Calculated properties

| Compound | System | Method | Remark | E_m (long-range, from the deepest site), q = +1 [eV] |
|---|---|---|---|---|
| H interstitial defect in a low-density amorphous InGaZnO4 network (5.53 g cm⁻³) | number of atoms: 168, sample index: 1 | DD-PBE0 | a learned potential made the glass; the activation energy is too high, to judge by measurements | 1.23 |